Q: What does HSE give for K2PtF6 (space group Fm-3m)?
A: The density is 4.295 g/cc, the mean nearest-neighbor separation is 2.170 Å, the a is 8.429 Å and the avg. NN distance at the K site (12 neighbors) is 2.985 Å.